PBE+D3(BJ) gives B4N3P (P-6m2) a conduction-band effective mass of 0.07 m_0. r2SCAN meta-GGA gives γ-Ge3N4 (Fd-3m) (at 6 GPa) a conduction-band effective mass of 0.37 m_0. TPSS predicts that anti-Ruddlesden–Popper Ca4As2O (I4/mmm) (+2% uniaxial strain along [001], other dimensions held) has a conduction-band effective mass of 0.27 m_0. RPBE predicts that tetragonal Li4SrSe2I2 (P4/mmm, No. 123) (-2% uniaxial strain parallel to [110]) has a conduction-band effective mass of 0.53 m_0. PBE+D3(BJ) gives CdI2-type MgI2 (under biaxial strain of +2.4% in the (0001) plane, other dimensions fixed) a conduction-band effective mass of 0.50 m_0. rVV10 predicts that rhombohedral GeSc2S2Te2 (R3m, No. 160) has a conduction-band effective mass of 0.53 m_0. DFT (PBEsol) predicts that orthorhombic Ba2ZrTiO6 (Pmm2, No. 25) (+0.8% uniaxial strain parallel to [100]) has a conduction-band effective mass of 0.77 m_0. PBE+D4 predicts that Mg3Zn2O5 (C2/m) (+1.6% biaxial strain in the (001) plane) has a conduction-band effective mass of 0.26 m_0. DFT (PBE) predicts that orthorhombic K5CsS6 (Amm2, No. 38) has a conduction-band effective mass of 0.54 m_0. PBE+D3 predicts that monoclinic GeSi2N4 (Pm, No. 6) has a conduction-band effective mass of 0.56 m_0. DFT (PBE) gives monoclinic ordered Mg0.125Zn0.875Se (Pm, No. 6) a conduction-band effective mass of 0.11 m_0. r2SCAN meta-GGA gives cubic Pb2SnTiO6 (Fm-3m, No. 225) (pressurized to 3 GPa) a conduction-band effective mass of 0.30 m_0. DFT (PBEsol) gives rhombohedral KLiNb2O6 (R3m, No. 160) (+0.8% equibiaxial strain in (0001)) a conduction-band effective mass of 1.76 m_0. DFT (PBE) gives monoclinic ScInS3 (Cm, No. 8) a conduction-band effective mass of 0.23 m_0. MS2 gives orthorhombic Si3GeSn2 (Imm2, No. 44) a conduction-band effective mass of 0.20 m_0. DFT (PBEsol) predicts that MgCdTe2 (R3m) (-3% biaxial strain in the (0001) plane) has a conduction-band effective mass of 0.11 m_0. r²SCAN+D3(BJ) gives GaB5N6 (P-62m) (-1.6% biaxial strain in the (11-20) plane) (remark: doubtful) a conduction-band effective mass of 0.70 m_0. optB88-vdW predicts that monoclinic HfO2 (sheared by +1.8% between the [001] and [010] axes) has a conduction-band effective mass of 1.49 m_0. mBJ gives LaScNb2O8 (I-4) (+3% uniaxial strain along [001], other dimensions held) a conduction-band effective mass of 4.03 m_0. DFT (PBEsol) predicts that a sheet of Cu2WS4 (+4% uniaxial strain in its plane, at right angles to a shortest lattice vector, other dimensions held) has a conduction-band effective mass of 1.22 m_0. optB88-vdW gives orthorhombic ZrSi2O6 (C222, No. 21) (-2% uniaxial strain parallel to [100]) a conduction-band effective mass of 0.69 m_0. DFT (PBEsol) predicts that monoclinic AuCuIn2O4 (C2/m, No. 12) (-1.6% uniaxial strain parallel to [100]) (remark: doubtful: the gap is so narrow that the bands may be inverted) has a conduction-band effective mass of 0.61 m_0. DFT (PBEsol) gives O3-NaRhO2 (-1.5% equibiaxial strain in (0001)) a conduction-band effective mass of 0.79 m_0. DFT (PBE) predicts that rhombohedral Na2BiNbO6 (R3, No. 146) has a conduction-band effective mass of 0.60 m_0.